Rb2CaH2Cl2 [P4/mmm], on the lattice of K2CaH2Cl2; PBE+D3(BJ); lowest optical phonon at the zone centre (negative if imaginary) 42.67 cm⁻¹
Nb1 Si1 [Cmmm]; LAK; density of states within about 0.2 eV of the Fermi level 0.473 states/eV per atom; mean Fermi velocity 8.045 10⁵ m/s
B32 NaTl; LDA+SOC; density of states within about 0.2 eV of the Fermi level 0.303 states/eV per atom; mean Fermi velocity 5.336 10⁵ m/s
rhombohedral Bi, pressure: 6 GPa; DFT (PBE) (remark: doubtful); density of states within about 0.2 eV of the Fermi level 0.070 states/eV per atom; Drude plasma energy (mean over directions) 3.230 eV; Drude plasma energy (in the basal plane) 3.653 eV; resistivity times mean free path, ρλ (mean over directions) 46.02 10⁻¹⁶ Ω m²; resistivity times mean free path, ρλ (in the basal plane) 37.13 10⁻¹⁶ Ω m²; resistivity times mean free path, ρλ (along c) 88.31 10⁻¹⁶ Ω m²
Ti6CN5 [P-3m1], on the lattice of Hf6CN5; DFT (PBE); mean distance to the nearest neighbour 2.259 Å; mean distance from the Ti site to its 6 nearest neighbours 2.278 Å
As1 Ga1 P2 Sb2 [P3m1]; DFT (PBEsol); density of states within about 0.2 eV of the Fermi level 0.263 states/eV per atom
W4Ta3 [C2/m]; DFT (PBE); density of states within about 0.2 eV of the Fermi level 0.546 states/eV per atom
Co1 Fe1 [Pm-3m]; DFT (PBE); magnetic moment 2.22 μB/atom [expt.: saturation moment per atom 2.4 μB (nearly complete atomic order)]
Cl3 P1 Sc2 [P4/mmm], uniaxial strain ε = +1.5% along [110]; revPBE; volume 23.8 Å³/atom
ordered Hf<sub>0.5</sub>Zr<sub>0.5</sub>GeO<sub>4</sub> [C222], in the HfZrMo<sub>2</sub>O<sub>8</sub> lattice; HSEsol; calculated smallest direct gap 4.082 eV
B20 NiSi [P2<sub>1</sub>3]; DFT (PBE); lattice constant a 4.518 Å; density 6.249 g/cm³; mean distance to the nearest neighbour 2.365 Å; shortest distance from Ni to another atom 2.365 Å [expt.: NiSi (B31 (MnP type), Pnma): density 5.86 g/cm³]
Cl2 N2 Si1 Sr2 [C2/m]; DFT (PBE); lowest optical phonon at the zone centre (negative if imaginary) 77.87 cm⁻¹; mean electronic relative permittivity 3.542; long-wavelength refractive index (mean over directions) 1.882